Calculated properties

[HSEsol] SrIr2In2 (space group I4/mmm): theoretical electronic band gap = 0.00 eV
[WC] YV2Ga2 (space group I4/mmm): theoretical electronic band gap = 0.00 eV